DFT results

Ge on the Mg site (GeMg) in ringwoodite (Mg2SiO4) (1-in-8 replacement) was studied in HSE06, where its lattice constant a equals 5.770 Å, its lattice constant c equals 8.150 Å, its mean distance from the doped site to its 6 nearest neighbours equals 2.212 Å and its change in volume per atom equals 3.695 %.
Within PET-OMat-S (machine-learned potential), the Ti-Ru-Rh-Zn compound TiRuRhZn (No. 216) is found to have a lowest optical phonon at the zone centre (negative if imaginary) of 170.7 cm⁻¹.
CdSbP (C2) was studied in RS-DDH, where its calculated widest gap near the Fermi level equals 0.561 eV and its calculated gap between filled and empty levels equals 0.561 eV.
Within PBEsol, a neutral Ag-on-In antisite defect (AgIn) (next to 3 Ag and 6 In) in Au-Ag-In compound Au3Ag3In2 (No. 156) (32-atom host supercell) is found to have a density of states within about 0.4 eV of the Fermi level of 0.306 states/eV per atom.
the Sc-Ru-Cu compound Sc8RuCu2 (No. 12) was studied in PBEsol (remark: without LO-TO splitting), where its highest zone-center phonon equals 273 cm-1.
Fe4ZnGa (C2/m) was studied in HISS, where its calculated band gap equals 0.0 eV.
Within PBEsol, Hg on the Al site (HgAl) (10-fold site) in Pd-Al compound Pd7Al3 (No. 2) (1-in-9 replacement) is found to have a density of states within about 0.4 eV of the Fermi level of 0.333 states/eV per atom.
Ge11Si (No. 1) was studied in HSE06, where its calculated widest gap near the Fermi level equals 0.804 eV and its calculated gap between filled and empty levels equals 0.804 eV.
The (110) surface of Ir-Co-Al compound Ir4CoAl5 (No. 123) (film 4.2 angstroms in thickness) was studied in BEEF-vdW, where its magnetic moment equals 0.1 μB/atom.
Within HSE06+D3(BJ), a sheet of Hf4NbS10 (C2/m) (2 layers) is found to have a calculated band gap of 0.0 eV.
A two-dimensional structure of InSbS4 (No. 10) (3-layer slab) was studied in rev-vdW-DF2, where its electron affinity equals 6.3 eV.
Within WC, Ga on the Hg site (GaHg) in HgB4O7 (No. 31) (1-in-4 replacement) is found to have a net spin moment of the cell of 1 μB and a largest spin moment on one atom of 0.608 μB.
Cs3ReO5 (Cmcm) was studied in HSE06, where its calculated widest gap near the Fermi level equals 4.192 eV and its calculated gap between filled and empty levels equals 4.192 eV.
Within SCAN0, Cr substituting for Mg in MgCN2 (R-3m) (1 in 16) is found to have a calculated gap between filled and empty levels of 3.649 eV, a net spin moment of the cell of 4 μB and a largest spin moment on one atom of 3.700 μB.
tin nickel fluoride (Sn2NiF6) (No. 147) was studied in SevenNet-0 (machine-learned potential) (remark: doubtful: it relaxed to a cell whose proportions differ from the given one's by over 8%), where its volume equals 15 Å³/atom.
The (110) surface of half-Heusler ScNiSb (F-43m) (6.4 Å film) was studied in LDA, where its work function equals 3.9 eV.